Calculations on a sheet of BiSbTe3 (R3m) (2 layers) with r2SCAN+rVV10 (remark: doubtful) yield an ionization energy of 5.13 eV.

With LDA, we obtain for the (10-10) face of LiAgCl2 (R-3m) (5.4 Å thick film) an ionization energy of 6.20 eV.

Calculations on the (001) surface of LiGaO2 (P41212) (8.0 Å film) with HSE06@PBE yield an ionization energy of 7.69 eV.

With LDA, we obtain for the (110) face of SnSiO4 (C2221) (10.2 Å thick film) an ionization energy of 8.60 eV.

Calculations on the (100) face of ZnCdTe2 (Pmn21) (9.0 Å thick film) with BLYP+D3(BJ) yield an ionization energy of 5.04 eV.

Calculations on the (100) surface of SrCu2O3 (Cmmm) (3.9 Å film) with r²SCAN yield an ionization energy of 4.47 eV.

Calculations on the (100) face of cristobalite-type BAsO4 (9.0 Å thick film) with GGA-PBEsol yield an ionization energy of 8.46 eV.

Calculations on a sheet of Ga4N3Cl3 (Cm) (1 layer) with PBE+D3(BJ) (remark: doubtful) yield an ionization energy of 6.63 eV.

Calculations on the (11-20) face of Al2PAs (R3m) (6.0 Å thick film) with PBE+D3 yield an ionization energy of 5.44 eV.

Calculations on an isolated sheet of BiSbO2Br2 with r²SCAN yield an ionization energy of 7.00 eV.

With r²SCAN, we obtain for a thin (100)-oriented layer of TiO2 (~9 Å thick) an ionization energy of 8.08 eV.

With PBE0@PBE, we obtain for a sheet of AlGaCl6 (C2) (2 layers) an ionization energy of 9.25 eV.